Computed values

Crystal  Symmetry  Case  Functional  Remark  Formation energy E_f [eV]
orthorhombic ordered InP0.5As0.5  Pca21, #29  neutral vacancy on the In sublattice (next to 3 As and 1 P), 32-atom cell, from the pure elements  LDA  doubtful: it includes the strain energy of another functional's geometry  2.8
hexagonal indium gallium aluminum nitride (InGaAlN3)  P63mc, #186  neutral vacancy on the N sublattice (next to 1 Ga and 3 In), 48-atom cell, from the pure elements  GGA-PBEsol  -  1.4
rhombohedral ZrCrCN  R3m, #160  neutral vacancy on the N sublattice, 28-atom cell, from the pure elements  PET-OMat-S (machine-learned potential)  not the ground state  2.0
gamma-Ni31Si12  -  neutral vacancy on the Si sublattice (site 5 of 5), 43-atom cell, Si-rich  LAK  doubtful: it includes the strain energy of another functional's geometry  2.1
tetragonal ordered Sn0.5Ge2Si0.5N4  I-4, #82  neutral vacancy on the N sublattice (next to 2 Ge and 1 Si), 28-atom cell, from the pure elements  r2SCAN+D3(BJ)-ATM  -  3.6
tetragonal Ag-Zn-Ga compound Ag6ZnGa  P4/mmm, #123  neutral vacancy on the Zn sublattice, 32-atom cell, from the pure elements  PET-MAD-S 1.6 (machine-learned potential)  -  0.8
Ca2CoPt3Si4  P-4m2  neutral Co-on-Pt antisite (5-fold site), 30-atom cell, from the pure elements  GGA-PBEsol  -  1.0
tetragonal Ca-Ni-Bi compound Ca4Ni3Bi8  P-4m2, #115  neutral vacancy on the Ca sublattice (11-fold site), 30-atom cell, from the pure elements  MACE-MPA-0 (machine-learned potential)  -  2.3
rhombohedral strontium tin oxide (Sr4SnO6)  R-3c, #167  neutral Sr self-interstitial, 44-atom cell, from the pure elements  r²SCAN  doubtful  4.1
tetragonal lanthanum manganese aluminum carbide (LaMn2Al2C)  P4/mmm, #123  neutral vacancy on the Mn sublattice, 24-atom cell, from the pure elements  HSE06  doubtful: it includes the strain energy of another functional's geometry  1.6
monoclinic ordered Sn0.375Si0.125Ge0.5  Cm, #8  neutral vacancy on the Sn sublattice (site 1 of 6), 48-atom cell, from the pure elements  HSE06  doubtful: it includes the strain energy of another functional's geometry  2.3
monoclinic Zn3Cd3Se5Te  Cm, #8  neutral vacancy on the Se sublattice (site 5 of 5), 36-atom cell, from the pure elements  N12  doubtful: it includes the strain energy of another functional's geometry  2.5
Hf3ZrCN3  Pm-3m  neutral O interstitial, 32-atom cell, from the pure elements  r²SCAN  -  -0.4
hexagonal Ru-Ni-Cu compound RuNi2Cu  P-6m2, #187  neutral vacancy on the Ru sublattice, 36-atom cell, from the pure elements  HSE06  doubtful: it includes the strain energy of another functional's geometry  1.3
Ti3Pt5  P4/mmm  neutral Pt vacancy (next to 5 Pt and 5 Ti), 32-atom cell, Pt-rich  MACE-MPA-0 (machine-learned potential)  -  1.6
Au4In10Bi  P-1  neutral B interstitial, 30-atom cell, from the pure elements  r2SCAN+SOC  doubtful: it includes the strain energy of another functional's geometry  2.5
SnTiS3Se  -  neutral vacancy on the Se sublattice (next to 2 Sn and 1 Ti) in a sheet, 36-atom cell, from the pure elements  GGA-PBEsol  doubtful  1.0
trigonal Pd-Ni-Au-In compound PdNiAuIn2  P3m1, #156  neutral Ni antisite on the Pd site (next to 4 Au, 4 In and 3 Pd), 30-atom cell, from the pure elements  GGA-PBEsol  -  0.5
rhombohedral ordered YTe0.5Se0.5  R3m, #160  neutral vacancy on the Y sublattice (site 2 of 2), 28-atom cell, from the pure elements  GGA-PBEsol  -  2.0
tetragonal cobalt nickel selenide (Co5NiSe8)  I-4m2, #119  neutral vacancy on the Co sublattice (6-fold site), 28-atom cell, from the pure elements  MACE-MPA-0 (machine-learned potential)  -  1.5
Sn3GeS3Se5  P3m1  neutral Sn-on-S antisite (site 1 of 3), 48-atom cell, from the pure elements  r2SCAN+rVV10  -  -0.1
rhombohedral Sr-Mg-Pd-Zn compound SrMgPdZn  R3m, #160  neutral vacancy on the Mg sublattice, 32-atom cell, from the pure elements  HSE06  doubtful: it includes the strain energy of another functional's geometry  1.0
monoclinic Ga6InP2As5  Cm, #8  neutral vacancy on the Ga sublattice (site 6 of 6), 42-atom cell, from the pure elements  mBEEF  doubtful: it includes the strain energy of another functional's geometry  3.9
orthorhombic tungsten vanadium iridium oxide (WV2IrO8)  Imm2, #44  neutral vacancy on the vanadium sublattice (site 1 of 2), 36-atom cell, from the pure elements  r²SCAN  -  6.6